Simulation summary

- low-density a-InGaZnO4 model with ρ = 5.24 g·cm⁻³, Zn atom (bonded to 4 O; 3.24 Å from the defect) at an O vacancy holding one H (charge +1; as H on metal; the missing O was bonded to 2 In and 2 Zn; nearest metals In at 2.2 Å, Zn at 2.3 Å, Zn at 3.2 Å, In at 3.3 Å and Ga at 3.5 Å): HSE06 on r2SCAN geometries (remark: such values missed their lab check; a learned potential made the glass; includes a lasting rearrangement of the glass; the sign means little, as η is near 1) quadrupole coupling C_Q of ⁶⁷Zn -31.6 MHz
- a-InGaZnO (In:Ga:Zn = 1:1:4), Zn atom (bonded to 4 O; 3.29 Å from the defect) at an O vacancy holding one H (charge -1; as H on metal; the missing O was bonded to 1 In, 1 Ga and 2 Zn; nearest metals Zn at 1.6 Å, In at 1.6 Å, Zn at 2.1 Å, Zn at 2.4 Å and Ga at 2.9 Å): r2SCAN (remark: such values missed their lab check; a learned potential made the glass; it may ionize in a larger cell; metals trap two of the electrons, and in HSE06 such forms are almost never as stable as charge +1) quadrupole coupling C_Q of ⁶⁷Zn 13.2 MHz, field-gradient asymmetry η 0.43